Computed values

r2SCAN ΔSCF on HSE06 geometries predicts that an O atom (bonded to 1 N at 1.45 Å, 1 Ga at 1.97 Å and 1 In at 2.13 Å; bonded to the added N; 1.6 Å into the amorphous InGaZnO4 from the interface) at an O vacancy with added N (charge +1; 2.2 Å into the amorphous InGaZnO4 from the interface) in a stack of SiO2 on InGaZnO4 (both amorphous, model 2) (remark: atoms' shifts narrowly missed their lab check; one small model of the interface; includes a wider rearrangement of the stack; atoms move off their sites) has an O 1s CLS vs. mean BE inside defect-free a-InGaZnO4 of 1.36 eV.

r2SCAN ΔSCF on HSE06 geometries gives an O atom (bonded to 2 Si at 1.61 to 1.63 Å with an angle of 137°; 4.7 Å from the defect's centre; 5.3 Å into the amorphous SiO2 from the interface at the C face (000-1) of 4H-SiC) at an O vacancy (charge 0; 2.5 Å into the amorphous SiO2 from the interface at the C face (000-1) of 4H-SiC) in a stack of 4H-SiC with SiO2 films on its polar faces (remark: atoms' shifts narrowly missed their lab check; one small model of the interface) an O 1s CLS vs. mean BE inside defect-free a-SiO2 of -0.09 eV.

r2SCAN ΔSCF predicts that the Ge_Al-Zn_Al complex in α-alumina (charge 0, atom: O with 2 Al at 1.84 to 1.86 Å, 1 Ge at 1.91 Å and 1 Zn at 2.26 Å, 1.9 Å from the defect) (remark: such values missed their lab check) has an O 1s core-electron binding energy shift (ΔCEBE) relative to the pristine lattice of -0.16 eV, an initial-state O 1s binding-energy shift with respect to the pristine crystal of 0.16 eV and a final-state contribution to the O 1s core-level shift relative to the perfect crystal of -0.32 eV.

LAK ΔSCF on r2SCAN geometries gives an O atom (of a hydroxyl; neighbours Ga at 1.87 Å (which has 4 O), Zn at 2.02 Å (4 O); H at 0.970 Å; 0.97 Å from the defect) at interstitial H (charge +1; as a hydroxyl; nearest metals Ga at 2.5 Å, Zn at 2.5 Å, Zn at 2.6 Å, In at 2.8 Å and Ga at 3.0 Å) in amorphous oxide with a metal composition of In:Ga:Zn = 1:2:1 (remark: a learned potential made the glass; without the cell's charged background, about 0.2 eV higher per unit of positive charge) a core-electron binding energy shift ΔCEBE of O 1s from the O mean in the defect-free film of 1.70 eV.

HSE06 ΔSCF on r2SCAN geometries gives the O atom (of those within 4 Å) whose 1s level changes most at interstitial H (charge -1) in amorphous Ga2O3 (remark: not checked against measurements; a learned potential made the glass; without the cell's charged background, about 0.2 eV higher per unit of positive charge; some sites aren't minima in HSE06; some sites include a lasting rearrangement of the glass; most sites probably have a lower form) a mean shift in O 1s core-electron binding energy (ΔCEBE) across 33 sites, measured from the oxygen average in the defect-free film of -0.44 eV, an O 1s chemical shift with respect to the average O 1s binding energy in the defect-free film, lowest of 33 sites of -1.44 eV and a maximum ΔE_B(O 1s) over 33 sites, referenced to the mean for O in the defect-free film of 0.60 eV.

r2SCAN ΔSCF on HSE06+D3(BJ) geometries gives an O atom (bonded to 1 H at 0.96 Å and 2 Hf at 2.07 to 2.19 Å; 2.6 Å from the defect's centre; 1.6 Å into the amorphous HfO2 from the interface) at interstitial H (charge -1; 1.2 Å into the amorphous HfO2 from the interface) in a stack of amorphous HfO2 on monolayer WSe2 (remark: atoms' shifts narrowly missed their lab check; one small model of the interface) a change in the same atom's O 1s binding energy on introducing the defect of -0.52 eV.

HSE06 ΔSCF on r2SCAN geometries predicts that an O atom (neighbours Ga at 1.84 Å (which has 4 O), Ga at 1.88 Å (4 O), In at 2.15 Å (4 O); 3.6 Å from the defect) at an O vacancy holding one H (charge -1; as H on metal; the missing O was bonded to 1 In and 2 Ga; nearest metals Ga at 1.4 Å, Ga at 1.6 Å, In at 2.4 Å, Ga at 2.8 Å and Ga at 3.4 Å) in amorphous indium gallium oxide with an atomic In:Ga ratio of 1:5 (remark: not checked against measurements; a learned potential made the glass; metals trap two of the electrons, and in HSE06 such forms are almost never as stable as charge +1; without the cell's charged background, about 0.2 eV higher per unit of positive charge) has a core-electron binding energy shift ΔCEBE of O 1s from the O mean in the defect-free film of 0.15 eV.

r2SCAN ΔSCF on r2SCAN+rVV10 geometries gives an O atom (in C4H11O3Ti; bonded to C and Ti) of the adsorbed product of the step O-Ti(OEt)3* + H2O → O-Ti(OH)(OEt)2* + EtOH (earlier: Ti(OEt)4 monomer binds at O-H and loses OEt as EtOH) on hydroxylated anatase TiO2(001) surface (4.7 terminal OH/nm²) (at a coverage of 0.78/nm²) (remark: not checked against measurements; the real surface's full reconstruction is left out; the product may have lower forms) a core-level O 1s binding-energy shift (relative to O bonded to C and Ti in gaseous Ti(OEt)4) of -0.09 eV, an initial-state part of the O 1s shift (relative to O bonded to C and Ti in gaseous Ti(OEt)4) of 1.08 eV and a final-state (screening) part of the O 1s shift (relative to O bonded to C and Ti in gaseous Ti(OEt)4) of -1.17 eV.

r2SCAN ΔSCF on HSE06 geometries predicts that an O atom (bonded to 1 Ga at 1.87 Å and 2 In at 2.07 to 2.22 Å; 3.4 Å from the defect's centre; 3.1 Å into the amorphous In3GaZn2O8 from the interface) at an O vacancy with added 2 H (charge +2; 1.3 Å into the amorphous In3GaZn2O8 from the interface) in a stack of a-HfO2-coated a-In3GaZn2O8 (remark: atoms' shifts narrowly missed their lab check; one small model of the interface) has a change in the same atom's O 1s binding energy on introducing the defect of 0.38 eV.

HSE06 ΔSCF on r2SCAN geometries gives the Hf_La-Sr_La complex in A-lanthanum oxide (charge 0, on the O site with 4 La at 2.37 to 2.45 Å, atom: O with 1 Hf at 2.14 Å, 3 La at 2.58 to 2.81 Å and 1 Sr at 2.91 Å, 2.1 Å from the defect) (remark: such values missed their lab check) an O 1s XPS chemical shift vs. the equivalent site in the defect-free crystal of 0.42 eV and an O 1s core-level binding energy shift relative to the average over O sites in the perfect crystal of 0.16 eV.

r2SCAN ΔSCF on HSE06 geometries predicts that an O atom (bonded to 3 Al at 1.77 to 1.83 Å; 4.0 Å from the defect's centre; 3.0 Å into the amorphous Al2O3 from the interface) at an O vacancy (charge +2; 2.6 Å into the amorphous Al2O3 from the interface) in a stack of a-Al2O3 on (-201)-oriented β-Ga2O3 (remark: atoms' shifts narrowly missed their lab check; one small model of the interface; the glass has partly ordered; includes a wider rearrangement of the stack) has a change in the same atom's O 1s binding energy on introducing the defect of 1.56 eV.

HSE06 ΔSCF gives an O atom (bonded to 1 H at 0.96 Å and 2 Hf at 2.11 to 2.19 Å; bonded to the added H; 2.3 Å into the amorphous HfO2 from the interface) at an O vacancy with added 2 H (charge +2; 1.4 Å into the amorphous HfO2 from the interface) in a stack of HfO2 on (001)-oriented Si (remark: atoms' shifts narrowly missed their lab check; one small model of the interface; the passivant doesn't stay bonded at the defect) an O 1s CLS vs. mean BE inside defect-free a-HfO2 of 2.04 eV.

HSE06 ΔSCF on r2SCAN geometries predicts that an O atom (neighbours Ga at 1.84 Å (which has 4 O), Zn at 1.94 Å (4 O), Zn at 1.98 Å (3 O), Zn at 2.30 Å (4 O); 2.55 Å from the defect) at interstitial H (charge -1; as H on metal; nearest metals Zn at 1.7 Å, Zn at 1.7 Å, Ga at 2.9 Å, Zn at 3.1 Å and Ga at 3.4 Å) in amorphous In-Ga-Zn oxide (In:Ga:Zn = 1:3:6) (remark: not checked against measurements; a learned potential made the glass; usually not the lowest form at this charge; without the cell's charged background, about 0.2 eV higher per unit of positive charge) has a core-electron binding energy shift ΔCEBE of O 1s from the O mean in the defect-free film of -0.05 eV.

r2SCAN ΔSCF gives an O atom (neighbours Zn at 1.86 Å (which has 4 O), In at 2.09 Å (5 O), In at 2.09 Å (6 O)) in amorphous In-Zn oxide (In:Zn = 2:1) (defect-free, quenched sample 6) (remark: not checked against measurements; a learned potential made the glass) a core-electron binding energy shift ΔCEBE of O 1s from the O mean in the defect-free film of -0.05 eV.

PBEsol ΔSCF on r2SCAN+rVV10 geometries gives an O atom (in a molecule with no bond to the surface; bonded to H and C; accepting an H bond from N, donating an H bond to N) of intact adsorbed tBuCOOH on β-Si3N4(0001) (6.0 NH2/nm², 6.0 NH/nm²) (at a coverage of 0.67/nm²) (remark: not checked against measurements) a core-level O 1s binding-energy shift (relative to O bonded to H and C in gaseous tBuCOOH) of -3.21 eV.

r2SCAN ΔSCF on HSE06 geometries predicts that an O atom (bonded to 1 Si at 1.60 Å and 1 Ga at 1.84 Å with an angle of 124°; 3.5 Å from the defect's centre; 0.7 Å into the amorphous SiO2 from the interface) at an N vacancy with added 2 H (charge 0; spin moment 1 μB; 0.3 Å into the amorphous SiO2 from the interface) in a stack of SiO2 layer on the (1-100) surface of GaN (remark: atoms' shifts narrowly missed their lab check; one small model of the interface; the mean of any spin-split line; atoms move off their sites; a lower structure may be missing) has a change in the same atom's O 1s binding energy on introducing the defect of -0.03 eV.

PBEsol ΔSCF on r2SCAN geometries predicts that the Ta_Zr-V_Zr complex in m-zirconia (charge -3, atom: O with 2 Zr at 1.93 to 2.01 Å, 2.1 Å from the defect) (remark: such values missed their lab check) has an O 1s XPS chemical shift vs. the equivalent site in the defect-free crystal of -1.29 eV and an O 1s core-level binding energy shift relative to the average over O sites in the perfect crystal of -1.51 eV.

HSE06 ΔSCF on HSE06+D3(BJ) geometries gives an O atom (bonded to 3 Hf at 2.02 to 2.07 Å; 5.0 Å from the defect's centre; 4.8 Å into the amorphous HfO2 from the other interface) at an O vacancy (charge 0; 4.2 Å into the amorphous HfO2 from the interface) in a stack of amorphous HfO2 on monolayer WS2 (remark: atoms' shifts narrowly missed their lab check; one small model of the interface) a change in the same atom's O 1s binding energy on introducing the defect of 0.02 eV.

r2SCAN ΔSCF on HSE06 geometries gives an O atom (bonded to 1 Ga at 1.88 Å and 3 Zn at 2.02 to 2.17 Å; 5.0 Å from the defect's centre; 5.8 Å into the amorphous InGaZn4O7 from the other interface) at an O vacancy (charge 0; 5.5 Å into the amorphous InGaZn4O7 from the interface) in a stack of a-HfO2-coated a-InGaZn4O7 (remark: atoms' shifts narrowly missed their lab check; one small model of the interface) an O 1s CLS vs. mean BE inside defect-free a-InGaZn4O7 of 0.15 eV.

HSE06 ΔSCF on r2SCAN geometries predicts that the V_Hf-V_O complex in hafnon (hafnium silicate) (charge 0, atom: O with 1 O at 1.49 Å, 1 Si at 1.71 Å and 1 Hf at 2.37 Å, 2.3 Å from the defect) (remark: such values missed their lab check) has an O 1s core-electron binding energy shift (ΔCEBE) relative to the pristine lattice of 2.41 eV.

LAK ΔSCF on r2SCAN geometries gives an O atom (neighbours In at 2.10 Å (which has 5 O), In at 2.13 Å (6 O), Zn at 2.14 Å (5 O), In at 2.18 Å (5 O)) in amorphous indium zinc oxide with an atomic In:Zn ratio of 5:1 (defect-free, melt-quenched sample 7) (remark: not checked against measurements; a learned potential made the glass) a core-electron binding energy shift ΔCEBE of O 1s from the O mean in the defect-free film of -0.45 eV.

HSE06 ΔSCF on r2SCAN geometries gives a hydroxyl's O at interstitial H (charge -1; with two electrons trapped on metals) in amorphous oxide with a metal composition of In:Ga:Zn = 1:3:2 (remark: a learned potential made the glass; without the cell's charged background, about 0.2 eV higher per unit of positive charge; some sites may ionize in a larger cell; some sites include a lasting rearrangement of the glass; most sites are probably less stable than at charge +1) a mean shift in O 1s core-electron binding energy (ΔCEBE) across 33 sites, measured from the oxygen average in the defect-free film of 0.86 eV, an O 1s chemical shift with respect to the average O 1s binding energy in the defect-free film, lowest of 33 sites of -0.25 eV, a maximum ΔE_B(O 1s) over 33 sites, referenced to the mean for O in the defect-free film of 1.94 eV, an O 1s core-level binding energy shift relative to the O average in the defect-free film, averaged over the 8 sites bonded to 1 Ga and 1 Zn of 1.01 eV, an average O 1s binding energy shift of the 7 O atoms coordinated by 1 In, 1 Ga and 1 Zn, with respect to the O average in the defect-free film of 0.75 eV and an O 1s core-level binding energy shift relative to the O average in the defect-free film, averaged over the 4 sites bonded to 1 In and 1 Zn of 0.36 eV.

r2SCAN ΔSCF gives an O atom (neighbours Ga at 1.85 Å (which has 4 O), Ga at 1.88 Å (4 O), Ga at 1.93 Å (4 O); 2.43 Å from the defect) at an O vacancy (charge +2; the missing O was bonded to 3 Ga; nearest metals Ga at 2.0 Å, Ga at 2.1 Å, Ga at 2.7 Å, Ga at 2.7 Å and Zn at 3.2 Å) in amorphous gallium zinc oxide with an atomic Ga:Zn ratio of 5:1 (remark: not checked against measurements; a learned potential made the glass; without the cell's charged background, about 0.2 eV higher per unit of positive charge) a core-electron binding energy shift ΔCEBE of O 1s from the O mean in the defect-free film of 0.88 eV.

PBEsol ΔSCF on HSE06 geometries gives an O atom (bonded to 3 Hf at 2.10 to 2.14 Å; 5.7 Å into the amorphous HfO2 from the interface) in a stack of amorphous HfO2 on amorphous InGaZnO4 (remark: atoms' shifts narrowly missed their lab check; one small model of the interface) a ΔE_B(O 1s) referenced to the average line position inside the a-HfO2 layer of -0.02 eV, an initial-state contribution to the O 1s core-level shift relative to the mean line inside the amorphous HfO2 of 0.02 eV and a ΔBE(O 1s) from final-state screening (vs. a-HfO2 interior average) of -0.04 eV.

r2SCAN ΔSCF gives an O atom (neighbours Zn at 1.89 Å (which has 3 O), Zn at 1.98 Å (4 O), Zn at 2.13 Å (4 O), Zn at 2.15 Å (4 O); 1.61 Å from the defect) at an O vacancy (charge +2; the missing O was bonded to 4 Zn; nearest metals Zn at 1.9 Å, Zn at 1.9 Å, Zn at 2.1 Å, Zn at 2.3 Å and Zn at 3.4 Å) in amorphous indium zinc oxide with an atomic In:Zn ratio of 1:5 (remark: not checked against measurements; a learned potential made the glass; includes a lasting rearrangement of the glass; without the cell's charged background, about 0.2 eV higher per unit of positive charge) a core-electron binding energy shift ΔCEBE of O 1s from the O mean in the defect-free film of 0.64 eV.

PBEsol ΔSCF on HSE06 geometries gives an O atom (bonded to 1 H at 0.96 Å and 3 In at 2.20 to 2.40 Å; bonded to the added H; 2.5 Å into the amorphous InGaZn4O7 from the interface) at interstitial H (charge +1; 2.1 Å into the amorphous InGaZn4O7 from the interface) in a stack of a-Al2O3-coated a-InGaZn4O7 (remark: atoms' shifts narrowly missed their lab check; one small model of the interface) an O 1s CLS vs. mean BE inside defect-free a-InGaZn4O7 of 1.92 eV, an initial-state contribution to the O 1s core-level shift relative to the mean line position inside defect-free amorphous InGaZn4O7 of 1.21 eV and an O 1s final-state shift, referenced to the mean peak position in the interior of the pristine amorphous InGaZn4O7 of 0.71 eV.

PBEsol ΔSCF on r2SCAN+rVV10 geometries predicts that an O atom (bonded to 3 Ta of the surface) of reacted N2O (split into N2 (on Ta) and O (on Ta)) on bare Ta(110) slab (at a coverage of 0.81/nm²) (remark: not checked against measurements; other products may be lower) has a ΔBE(O 1s) vs. O bonded to N in N2O(g) (adsorbate-free surface work function Φ added) of -6.09 eV.

HSE06 ΔSCF on r2SCAN geometries predicts that an O atom (neighbours Ga at 1.88 Å (which has 4 O), Ga at 1.88 Å (4 O), Ga at 1.89 Å (5 O)) in amorphous In-Ga-Zn oxide (In:Ga:Zn = 2:3:1) (defect-free, quenched sample 3) (remark: not checked against measurements; a learned potential made the glass) has a core-electron binding energy shift ΔCEBE of O 1s from the O mean in the defect-free film of 0.69 eV.

HSE06 ΔSCF gives an O atom (bonded to 3 Zr at 2.02 to 2.12 Å; 2.7 Å from the defect's centre; 4.3 Å into the amorphous ZrO2 from the interface) at an O vacancy (charge +1; spin moment 1 μB; 5.6 Å into the amorphous ZrO2 from the interface) in a stack of a-ZrO2-coated a-Al2O3 (remark: atoms' shifts narrowly missed their lab check; one small model of the interface; the mean of any spin-split line; includes a wider rearrangement of the stack) a change in the same atom's O 1s binding energy on introducing the defect of 0.17 eV.

r2SCAN ΔSCF on HSE06 geometries predicts that an O atom (bonded to 2 Zn at 1.97 to 2.05 Å and 2 In at 2.15 to 2.30 Å; 2.7 Å from the defect's centre; 6.9 Å into the amorphous InGaZnO4 from the interface) at an O vacancy with added F (charge +1; 6.0 Å into the amorphous InGaZnO4 from the interface) in a stack of a-Al2O3-coated a-InGaZnO4 (remark: atoms' shifts narrowly missed their lab check; one small model of the interface; includes a wider rearrangement of the stack) has an O 1s CLS vs. mean BE inside defect-free a-InGaZnO4 of 0.17 eV.

HSE06 ΔSCF on r2SCAN geometries gives an O atom (of a hydroxyl; neighbours Ga at 1.93 Å (which has 4 O), In at 2.15 Å (5 O), In at 2.52 Å (6 O); H at 0.996 Å; 1.0 Å from the defect) at an O vacancy holding two H (charge +2; as one H on metal and a hydroxyl; the missing O was bonded to 3 In and 1 Ga; nearest metals In at 2.1 Å, In at 2.2 Å, Ga at 2.4 Å, In at 2.4 Å and Ga at 3.7 Å) in amorphous oxide with a metal composition of In:Ga:Zn = 3:2:1 (remark: a learned potential made the glass; without the cell's charged background, about 0.2 eV higher per unit of positive charge) a core-electron binding energy shift ΔCEBE of O 1s from the O mean in the defect-free film of 1.50 eV.

r2SCAN ΔSCF predicts that an O atom (bonded to 2 Ti at 2.22 to 2.26 Å, 2 Hf at 2.26 Å and 1 La at 2.44 Å; bonded to the added La; 1.6 Å into the orthorhombic Hf0.5Zr0.5O2 from the electrode's outer plane that the polarization points towards) at La on Ti's site (0.3 Å outside the electrode's outer plane that the polarization points towards) in a stack of TiN(111)/o-Hf0.5Zr0.5O2/TiN(111) heterostructure with extra O at an areal density of 5.6 nm⁻² (remark: atoms' shifts narrowly missed their lab check; one small model of the interface; the oxide has a head-to-head domain wall) has a change in the same atom's O 1s binding energy on introducing the defect of -0.52 eV.